Computed values

compound; symmetry; functional; result
BaPd3Rh4O12; Im-3; r²SCAN; "unscreened plasma energy of free electrons 1.45 eV; lowest plasmon 20.88 eV; sunlight absorbed by an opaque piece 65 %; daylight through a 10 nm film 45 %; mean interband ε2 from 800 to 2500 nm 7.8"
YAgGa2Al; I-4m2; r²SCAN; "unscreened plasma energy of free electrons 4.28 eV; least unscreened plasma energy over polarisations 3.33 eV; lowest plasmon 14.39 eV; plasmonic quality −ε1/ε2 at 633 nm 0.02; sunlight absorbed by an opaque piece 43 %; daylight through a 10 nm film 21 %"
Hf3TiC4; Pm-3m; r²SCAN; "unscreened plasma energy of free electrons 3.51 eV; lowest plasmon 10.29 eV; sunlight absorbed by an opaque piece 50 %; daylight through a 10 nm film 30 %; mean interband ε2 from 800 to 2500 nm 25"
La6CuAu5; Immm; r²SCAN; "unscreened plasma energy of free electrons 4.87 eV; least unscreened plasma energy over polarisations 4.70 eV; lowest plasmon 10.59 eV; plasmonic quality −ε1/ε2 at 633 nm 0.23; sunlight absorbed by an opaque piece 38 %; daylight through a 10 nm film 33 %"
SrNi3Ge2; P63/mmc; r²SCAN; "unscreened plasma energy of free electrons 4.85 eV; least unscreened plasma energy over polarisations 1.22 eV; lowest plasmon 14.69 eV; plasmonic quality −ε1/ε2 at 633 nm 0.27; sunlight absorbed by an opaque piece 43 %; daylight through a 10 nm film 42 %"
MgAu6Al5; Cmmm; r²SCAN; "unscreened plasma energy of free electrons 7.65 eV; least unscreened plasma energy over polarisations 7.49 eV; lowest plasmon 15.90 eV; plasmonic quality −ε1/ε2 at 633 nm 1.4; sunlight absorbed by an opaque piece 16 %; daylight through a 10 nm film 16 %"
TiNbCu2Si4; P4mm; r²SCAN; "unscreened plasma energy of free electrons 2.89 eV; least unscreened plasma energy over polarisations 1.55 eV; lowest plasmon 19.09 eV; sunlight absorbed by an opaque piece 46 %; daylight through a 10 nm film 20 %; width of hyperbolic range 0.00 eV"
CaIrSi; P4/nmm; r²SCAN; "unscreened plasma energy of free electrons 3.79 eV; lowest plasmon 16.94 eV; sunlight absorbed by an opaque piece 52 %; daylight through a 10 nm film 33 %; width of hyperbolic range 0.00 eV; mean interband ε2 from 800 to 2500 nm 11"
TmCo2Si2; I4/mmm; r²SCAN; "unscreened plasma energy of free electrons 4.13 eV; least unscreened plasma energy over polarisations 3.52 eV; lowest plasmon 17.82 eV; plasmonic quality −ε1/ε2 at 633 nm 0.23; sunlight absorbed by an opaque piece 44 %; daylight through a 10 nm film 38 %"
VRhGa2; Fm-3m; r²SCAN; "unscreened plasma energy of free electrons 5.19 eV; lowest plasmon 18.87 eV; sunlight absorbed by an opaque piece 50 %; daylight through a 10 nm film 29 %; mean interband ε2 from 800 to 2500 nm 11"
RuIr2Ga4; I4/mmm; r²SCAN; "unscreened plasma energy of free electrons 4.15 eV; least unscreened plasma energy over polarisations 3.95 eV; lowest plasmon 20.46 eV; sunlight absorbed by an opaque piece 41 %; daylight through a 10 nm film 17 %; width of hyperbolic range 0.00 eV"
Sr2Zn3GaGe4; P-4m2; r²SCAN; "unscreened plasma energy of free electrons 4.72 eV; least unscreened plasma energy over polarisations 0.95 eV; lowest plasmon 13.57 eV; sunlight absorbed by an opaque piece 42 %; daylight through a 10 nm film 19 %; width of hyperbolic range 0.87 eV"
Hf2ZrIrAu2Al3; Amm2; r²SCAN; "unscreened plasma energy of free electrons 2.85 eV; least unscreened plasma energy over polarisations 2.15 eV; lowest plasmon 15.94 eV; sunlight absorbed by an opaque piece 47 %; daylight through a 10 nm film 26 %; width of hyperbolic range 0.00 eV"
Co2Ta9S6; P-62m; r²SCAN; "unscreened plasma energy of free electrons 1.17 eV; least unscreened plasma energy over polarisations 0.95 eV; lowest plasmon 21.44 eV; sunlight absorbed by an opaque piece 52 %; daylight through a 10 nm film 27 %; width of hyperbolic range 0.00 eV"
PdPt7Ge2Bi2; I4/mmm; r²SCAN; "unscreened plasma energy of free electrons 5.04 eV; least unscreened plasma energy over polarisations 2.13 eV; plasmonic quality −ε1/ε2 at 633 nm 0.62; sunlight absorbed by an opaque piece 30 %; daylight through a 10 nm film 22 %; width of hyperbolic range 0.00 eV"
Sr3SbSe4; I4/mmm; r2SCAN+rVV10; "unscreened plasma energy of free electrons 4.17 eV; least unscreened plasma energy over polarisations 0.14 eV; lowest plasmon 2.16 eV; width of clear window above plasmon 0.78 eV; sunlight absorbed by an opaque piece 48 %; daylight through a 10 nm film 94 %"